Computed values

When a Cu dopant on an In site in c-indium oxide (charge +1, spin 3/2, on the In site with 6 O at a mean 2.18 Å, about C1 symmetry, nucleus: O with 1 Cu at 2.08 Å and 3 In at 2.16 to 2.22 Å, 2.08 Å from the atom with the most spin) is calculated with HSE06 (remark: the ground state is unsure), the principal component of A(¹⁷O) with the smallest absolute value is -5.33 MHz, the principal component of A(¹⁷O) with the second-largest magnitude is -5.68 MHz, the ¹⁷O HFC principal value A<sub>ii</sub> (greatest in magnitude) is -32.1 MHz and the core-polarization contribution to the ¹⁷O isotropic hyperfine coupling constant is 7.25 MHz. We ran HSE06 on C on O's site in alpha-Al2O3 (R-3c) (charge 0, spin 1, about C2 symmetry, nucleus: O with 4 Al at 1.86 to 1.95 Å, 2.91 Å from the atom with the most spin, mean of 2 alike) and found that its principal component of A(¹⁷O) with the smallest absolute value is -1.59 MHz, its principal component of A(¹⁷O) with the second-largest magnitude is -1.64 MHz, its ¹⁷O HFC principal value A<sub>ii</sub> (greatest in magnitude) is -5.55 MHz and its core-polarization contribution to the ¹⁷O isotropic hyperfine coupling constant is 0.78 MHz. We ran HSE06 on a B dopant on a Ge site in α-quartz germanium dioxide (P3<sub>1</sub>21) (charge 0, spin 1/2, about C1 symmetry, nucleus: O with 1 Ge at 1.78 Å, with the most spin) and found that its principal component of A(¹⁷O) with the smallest absolute value is 98.9 MHz, its principal component of A(¹⁷O) with the second-largest magnitude is 102 MHz, its ¹⁷O HFC principal value A<sub>ii</sub> (greatest in magnitude) is -312 MHz and its core-polarization contribution to the ¹⁷O isotropic hyperfine coupling constant is 117 MHz. We ran HSE06 on a C dopant on an O site neighboring a C dopant on a Si site in low quartz (silica) (charge -1, spin 1/2, about C1 symmetry, nucleus: O with 1 C at 1.42 Å and 1 Si at 1.61 Å, 2.41 Å from the atom with the most spin) (remark: this charge is never the stable one) and found that its principal component of A(¹⁷O) with the smallest absolute value is -22.4 MHz, its principal component of A(¹⁷O) with the second-largest magnitude is -22.8 MHz, its ¹⁷O HFC principal value A<sub>ii</sub> (greatest in magnitude) is -30.9 MHz and its core-polarization contribution to the ¹⁷O isotropic hyperfine coupling constant is 1.43 MHz. When a vacancy of O next to a vacancy of Ti in rutile TiO2 (P42/mnm) (charge -1, spin 1/2, about C1 symmetry, nucleus: O with 3 Ti at 1.95 to 1.98 Å, 2.45 Å from the atom with the most spin) is calculated with HSE06 (remark: this charge is never the stable one), the principal component of A(¹⁷O) with the smallest absolute value is -5.33 MHz, the principal component of A(¹⁷O) with the second-largest magnitude is -5.56 MHz, the ¹⁷O HFC principal value A<sub>ii</sub> (greatest in magnitude) is -58.5 MHz and the core-polarization contribution to the ¹⁷O isotropic hyperfine coupling constant is 15.1 MHz. We ran HSE06 on Mg on Ga's site next to a vacancy of O in β-Ga2O3 (C2/m) (charge 0, spin 1/2, on the O site with 3 Ga at a mean 1.91 Å and the Ga site with 6 O at a mean 2.00 Å, about C1 symmetry, nucleus: O with 3 Ga at 1.84 to 1.95 Å, 1.85 Å from the atom with the most spin) (remark: this charge is never the stable one) and found that its principal component of A(¹⁷O) with the smallest absolute value is -40.1 MHz, its principal component of A(¹⁷O) with the second-largest magnitude is -40.8 MHz, its ¹⁷O HFC principal value A<sub>ii</sub> (greatest in magnitude) is -71.8 MHz and its core-polarization contribution to the ¹⁷O isotropic hyperfine coupling constant is 7.72 MHz. We ran HSE06 on Ru on Hf's site in monoclinic HfO2 (P21/c) (charge -1, spin 1/2, about C1 symmetry, nucleus: O with 1 Ru at 2.00 Å and 2 Hf at 2.04 to 2.06 Å, 2.0 Å from the atom with the most spin) and found that its principal component of A(¹⁷O) with the smallest absolute value is 3.48 MHz, its principal component of A(¹⁷O) with the second-largest magnitude is 7.56 MHz, its ¹⁷O HFC principal value A<sub>ii</sub> (greatest in magnitude) is -9.14 MHz and its core-polarization contribution to the ¹⁷O isotropic hyperfine coupling constant is 1.50 MHz. We ran HSE06 on an O dopant on a C site neighboring an O dopant on a C site in 4H-silicon carbide (P6<sub>3</sub>mc) (4H polytype, charge -1, spin 1/2, on the hexagonal site of C and the hexagonal site of C, about C1 symmetry, nucleus: O with 3 Si at 1.74 to 1.93 Å, part of the defect, 3.97 Å from the atom with the most spin) and found that its principal component of A(¹⁷O) with the smallest absolute value is -13.5 MHz, its principal component of A(¹⁷O) with the second-largest magnitude is -13.6 MHz, its ¹⁷O HFC principal value A<sub>ii</sub> (greatest in magnitude) is -15.0 MHz and its core-polarization contribution to the ¹⁷O isotropic hyperfine coupling constant is 0.04 MHz. We ran HSE06 on interstitial O in MgO (Fm-3m) (charge -1, spin 1/2, about D3d symmetry, nucleus: O with 6 Mg at 2.00 to 2.25 Å, 2.47 Å from the atom with the most spin, mean of 6 alike) (remark: this charge is never the stable one) and found that its principal component of A(¹⁷O) with the smallest absolute value is -5.34 MHz, its principal component of A(¹⁷O) with the second-largest magnitude is -5.38 MHz, its ¹⁷O HFC principal value A<sub>ii</sub> (greatest in magnitude) is -12.6 MHz and its core-polarization contribution to the ¹⁷O isotropic hyperfine coupling constant is 1.64 MHz. When a B dopant on a Si site neighboring a H interstitial in disilicon dinitride oxide (Si<sub>2</sub>N<sub>2</sub>O) (Cmc2<sub>1</sub>) (charge -1, spin 1/2, about C1 symmetry, nucleus: O with 2 Si at 1.62 Å, 2.49 Å from the atom with the most spin) is calculated with HSE06 (remark: this charge is never the stable one), the principal component of A(¹⁷O) with the smallest absolute value is -10.4 MHz, the principal component of A(¹⁷O) with the second-largest magnitude is -10.5 MHz, the ¹⁷O HFC principal value A<sub>ii</sub> (greatest in magnitude) is -19.8 MHz and the core-polarization contribution to the ¹⁷O isotropic hyperfine coupling constant is 2.05 MHz. We ran HSE06 on Mn on Ga's site in InGaZnO4 (P2/m) (Ga and Zn ordered in rows, charge +2, spin 1, about Cs symmetry, nucleus: O with 1 Mn at 1.82 Å and 3 In at 2.27 to 2.34 Å, 1.82 Å from the atom with the most spin) and found that its principal component of A(¹⁷O) with the smallest absolute value is -5.04 MHz, its principal component of A(¹⁷O) with the second-largest magnitude is -6.70 MHz, its ¹⁷O HFC principal value A<sub>ii</sub> (greatest in magnitude) is 8.69 MHz and its core-polarization contribution to the ¹⁷O isotropic hyperfine coupling constant is 0.11 MHz. When an O self-interstitial in monoclinic zirconia (P2<sub>1</sub>/c) (charge +1, spin 1/2, about C1 symmetry, nucleus: O with 1 O at 1.36 Å and 3 Zr at 2.20 to 2.38 Å, 1.36 Å from the atom with the most spin) is calculated with HSE06 (remark: this charge is never the stable one), the principal component of A(¹⁷O) with the smallest absolute value is 11.4 MHz, the principal component of A(¹⁷O) with the second-largest magnitude is 17.2 MHz, the ¹⁷O HFC principal value A<sub>ii</sub> (greatest in magnitude) is -89.6 MHz and the core-polarization contribution to the ¹⁷O isotropic hyperfine coupling constant is 26.1 MHz. We ran HSE06 on a vacancy of Hf next to a vacancy of O in HfZrO4 (Pc) (polar orthorhombic phase, Hf and Zr in alternate (001) planes, charge -3, spin 1/2, on the O site with 2 Hf and 1 Zr at a mean 2.11 Å, about C1 symmetry, nucleus: O with 2 Hf at 2.11 to 2.24 Å and 2 Zr at 2.13 to 2.28 Å, 2.28 Å from the atom with the most spin) and found that its principal component of A(¹⁷O) with the smallest absolute value is -15.0 MHz, its principal component of A(¹⁷O) with the second-largest magnitude is -15.1 MHz, its ¹⁷O HFC principal value A<sub>ii</sub> (greatest in magnitude) is -19.8 MHz and its core-polarization contribution to the ¹⁷O isotropic hyperfine coupling constant is 0.80 MHz. When Fe on Sn's site in rutile SnO2 (P42/mnm) (charge 0, spin 2, about D2h symmetry, nucleus: O with 3 Sn at 2.05 to 2.07 Å, 3.79 Å from the atom with the most spin, mean of 4 alike) is calculated with HSE06, the principal component of A(¹⁷O) with the smallest absolute value is -0.35 MHz, the principal component of A(¹⁷O) with the second-largest magnitude is -0.67 MHz, the ¹⁷O HFC principal value A<sub>ii</sub> (greatest in magnitude) is -1.40 MHz and the core-polarization contribution to the ¹⁷O isotropic hyperfine coupling constant is 0.16 MHz. We ran HSE06 on an O dopant on a N site neighboring the N vacancy in beta-silicon nitride (charge -1, spin 1/2, on the N site with 3 Si at a mean 1.73 Å and the N site with 3 Si at a mean 1.74 Å, about Cs symmetry, nucleus: O with 2 Si at 1.64 to 1.65 Å, part of the defect, 2.77 Å from the atom with the most spin) and found that its principal component of A(¹⁷O) with the smallest absolute value is -21.1 MHz, its principal component of A(¹⁷O) with the second-largest magnitude is -21.2 MHz, its ¹⁷O HFC principal value A<sub>ii</sub> (greatest in magnitude) is -27.3 MHz and its core-polarization contribution to the ¹⁷O isotropic hyperfine coupling constant is 1.15 MHz. When a B dopant on a Si site in hafnon (hafnium silicate) (charge 0, spin 1/2, about Cs symmetry, nucleus: O with 1 B at 1.45 Å and 2 Hf at 2.14 to 2.22 Å, 2.5 Å from the atom with the most spin, mean of 2 alike) is calculated with HSE06, the principal component of A(¹⁷O) with the smallest absolute value is 3.79 MHz, the principal component of A(¹⁷O) with the second-largest magnitude is 4.03 MHz, the ¹⁷O HFC principal value A<sub>ii</sub> (greatest in magnitude) is -19.7 MHz and the core-polarization contribution to the ¹⁷O isotropic hyperfine coupling constant is 6.39 MHz.